DFT results

compound; symmetry; system; method; remark; result; expt.
mercury cadmium zinc sulfide (Hg2CdZnS4); I-42m; -; the Wannier-Mott model (on r2SCAN's masses and permittivity); by the Wannier-Mott model; binding energy of the lowest-lying singlet exciton with one-shot GW energies 0.0176 eV; -
rhodium zinc arsenide (Rh4Zn3As); Im-3m; -; r2SCAN+rVV10; -; formation energy from the elements -0.5 eV/atom; -
SrCo4Te4O12Cl2; C2/c; -; r2SCAN+U+rVV10; -; incompressibility 43 GPa; -
Na2BaMg(PO4)2; P-3; (0001) surface; r2SCAN; -; surface energy σ 0.8 J/m²; -
Sn5Se6; C2/m; -; r2SCAN+rVV10; -; formation energy from the elements -0.4 eV/atom; -
NaAgCdSe2; P3m1; -; r2SCAN; -; volume per atom 24 A^3/atom; -
Th2AlSi2; P4/mbm; -; r2SCAN; -; incompressibility 94 GPa; -
intermetallic LaPd2Ga2 (103); P4/nmm; -; r2SCAN; -; vacuum work function 3.8 eV; -
chervetite (V2Pb2O7); -; temperature: 300; r2SCAN+U+rVV10; -; "r2SCAN+U BTE 4ph share of heat-carrying phonon scattering at T = 300 K 17.0 %; MFP above which phonons contribute half of κ_L at 300 K from the Boltzmann transport equation with r²SCAN+U 8.2 nm"; -
intermetallic Ru7Rh; P-6m2; -; r2SCAN; -; "modulus of rigidity (G) 192.1 GPa; modulus of elasticity 484 GPa"; -
cesium terbium silver selenide (CsTb2Ag3Se5); Cmcm; -; r2SCAN+rVV10; 4f moments left out; net spin moment 0.0 μ_B/atom; -
pseudobrookite Ti2MgO5; -; -; r2SCAN+U; -; "modulus of rigidity (G) 80 GPa; modulus of elasticity 208 GPa"; Young's modulus = 250 GPa (298 K)